Sr4RuNbO8 (Cmmm, orthorhombic) was studied in r²SCAN, where its ρ equals 5.63 g/cm³, its energy relative to competing phases equals 13 meV atom⁻¹ and its cohesive energy of the solid equals 5.84 eV/atom. Within r²SCAN, KLi2Cu3As2 (R-3m, rhombohedral) is found to have a ρ of 4.12 g/cm³, an energy relative to competing phases of 38 meV atom⁻¹ and a cohesive energy of the solid of 3.10 eV/atom. Rh2Sn (Pnma) was studied in r²SCAN, where its ρ equals 11.42 g/cm³, its energy relative to competing phases equals -12 meV atom⁻¹, its cohesive energy of the solid equals 5.09 eV/atom and its DOS at E_F equals 0.55 per eV per atom. Within r²SCAN, LaCu (Cmcm) (no spin) is found to have a ρ of 6.77 g/cm³, a cohesive energy of the solid of 4.06 eV/atom and a DOS at E_F of 0.758 per eV per atom. SrCd2As2 (P-3m1) was studied in r2SCAN+rVV10, where its ρ equals 6.04 g/cm³, its energy relative to competing phases equals -92 meV atom⁻¹ and its cohesive energy of the solid equals 2.93 eV/atom. Within r²SCAN, Ta2CoB2 (P4/mbm) (no spin) is found to have a ρ of 13.35 g/cm³, a cohesive energy of the solid of 7.24 eV/atom and a DOS at E_F of 0.729 per eV per atom. Within r²SCAN, Ag2CuPS4 (I-4, tetragonal) is found to have a ρ of 4.57 g/cm³, an energy relative to competing phases of 7 meV atom⁻¹ and a cohesive energy of the solid of 3.40 eV/atom. SrAl2O4 (P21) was studied in r²SCAN, where its ρ equals 3.56 g/cm³, its energy relative to competing phases equals -7 meV atom⁻¹ and its cohesive energy of the solid equals 6.23 eV/atom. Within r²SCAN, Ca2ScRuO6 (P2_1/c, monoclinic) is found to have a ρ of 4.52 g/cm³, an energy relative to competing phases of -34 meV atom⁻¹ and a cohesive energy of the solid of 5.92 eV/atom. Sc3Ni8Ag (R3m, rhombohedral) was studied in r²SCAN, where its ρ equals 7.49 g/cm³, its energy relative to competing phases equals -7 meV atom⁻¹, its cohesive energy of the solid equals 4.74 eV/atom and its DOS at E_F equals 0.72 per eV per atom. Sc4SbTe4 (C2/m, monoclinic) was studied in r²SCAN, where its ρ equals 5.34 g/cm³, its energy relative to competing phases equals 8 meV atom⁻¹, its cohesive energy of the solid equals 4.44 eV/atom and its DOS at E_F equals 0.31 per eV per atom. wolframite-type nickel tungstate was studied in r2SCAN+U+rVV10, where its ρ equals 7.99 g/cm³ and its energy relative to competing phases equals -73 meV atom⁻¹. ZnAlON (Pmn2_1, orthorhombic) was studied in r²SCAN, where its ρ equals 4.63 g/cm³, its energy relative to competing phases equals -7 meV atom⁻¹ and its cohesive energy of the solid equals 4.86 eV/atom. Within r²SCAN, Er4AgAl12 (Im-3m, cubic) is found to have a ρ of 5.74 g/cm³, an energy relative to competing phases of 9 meV atom⁻¹ and a DOS at E_F of 0.32 per eV per atom. Within r²SCAN, Sr2Rh4PtB4 (Fmmm, orthorhombic) is found to have a ρ of 8.66 g/cm³, an energy relative to competing phases of -19 meV atom⁻¹, a cohesive energy of the solid of 5.75 eV/atom and a DOS at E_F of 0.09 per eV per atom. Within r²SCAN, Ta6Mo5Fe (Immm, orthorhombic) is found to have a ρ of 13.77 g/cm³, an energy relative to competing phases of 25 meV atom⁻¹, a cohesive energy of the solid of 6.87 eV/atom and a DOS at E_F of 0.56 per eV per atom. Within r2SCAN+rVV10, BaThTe4 (C2/m, monoclinic) is found to have a ρ of 6.89 g/cm³, an energy relative to competing phases of 9 meV atom⁻¹, a cohesive energy of the solid of 4.58 eV/atom and a DOS at E_F of 0.09 per eV per atom. Within r²SCAN, samarium nickelate (Pnma, orthorhombic) is found to have a ρ of 7.88 g/cm³, an energy relative to competing phases of -90 meV atom⁻¹ and a DOS at E_F of 0.11 per eV per atom. β-Ge3N4 (P63/m) was studied in r²SCAN, where its ρ equals 5.27 g/cm³ and its cohesive energy of the solid equals 4.56 eV/atom. As measured, Ge3N4 (phase not stated) has a density of 5.2 g/cm³. yttrium oxytungstate (P2_12_12_1, orthorhombic) was studied in r²SCAN, where its ρ equals 6.51 g/cm³, its energy relative to competing phases equals 25 meV atom⁻¹ and its cohesive energy of the solid equals 6.99 eV/atom. In experiments on Y2WO6 (P21/m), the density is 6630 kg/m³. HfZr4C4 (C2/m, monoclinic) was studied in r²SCAN, where its ρ equals 7.55 g/cm³, its energy relative to competing phases equals 6 meV atom⁻¹, its cohesive energy of the solid equals 7.59 eV/atom and its DOS at E_F equals 0.25 per eV per atom. BiMg2FeO6 (R3) was studied in r²SCAN, where its ρ equals 6.12 g/cm³, its energy relative to competing phases equals 33 meV atom⁻¹ and its cohesive energy of the solid equals 4.67 eV/atom. Within r²SCAN, K4Pb3O8 (R-3m) is found to have a ρ of 5.64 g/cm³, an energy relative to competing phases of 77 meV atom⁻¹ and a cohesive energy of the solid of 3.57 eV/atom. Within r²SCAN, digenite (Cu9S5) is found to have a ρ of 5.90 g/cm³, an energy relative to competing phases of 70 meV atom⁻¹, a cohesive energy of the solid of 3.73 eV/atom and a DOS at E_F of 0.33 per eV per atom. As measured, Cu9S5 (digenite) has a density of 5.55 g/cm³. Within r²SCAN, Ba2PdO3 (Immm, orthorhombic) is found to have a ρ of 6.78 g/cm³, an energy relative to competing phases of -59 meV atom⁻¹ and a cohesive energy of the solid of 4.98 eV/atom. Within r²SCAN, Hf3TlC2 (P6_3/mmc, hexagonal) is found to have a ρ of 13.23 g/cm³, an energy relative to competing phases of -10 meV atom⁻¹, a cohesive energy of the solid of 6.98 eV/atom and a DOS at E_F of 0.23 per eV per atom. Within r2SCAN+rVV10, Nd2OsSi2 (C2/m, monoclinic) is found to have a ρ of 8.30 g/cm³, an energy relative to competing phases of 0 meV atom⁻¹ and a DOS at E_F of 0.49 per eV per atom. Within r²SCAN, Al2TeSe2 (I4_1md, tetragonal) is found to have a ρ of 3.90 g/cm³, an energy relative to competing phases of -21 meV atom⁻¹ and a cohesive energy of the solid of 3.78 eV/atom. Hg2GeSiAs4 (I-4) was studied in r2SCAN+rVV10, where its ρ equals 6.81 g/cm³, its energy relative to competing phases equals 43 meV atom⁻¹ and its cohesive energy of the solid equals 2.84 eV/atom. Cs2Al2Sb2O7 (P-3m1, trigonal) was studied in r²SCAN, where its ρ equals 4.41 g/cm³, its energy relative to competing phases equals -46 meV atom⁻¹ and its cohesive energy of the solid equals 4.90 eV/atom. Within r²SCAN, BaCa2Cl6 (P-31m, trigonal) is found to have a ρ of 2.50 g/cm³, an energy relative to competing phases of 27 meV atom⁻¹ and a cohesive energy of the solid of 4.34 eV/atom. Within r²SCAN, Na2Li (P4/nmm, tetragonal) is found to have a ρ of 0.91 g/cm³, an energy relative to competing phases of 17 meV atom⁻¹, a cohesive energy of the solid of 1.23 eV/atom and a DOS at E_F of 0.43 per eV per atom.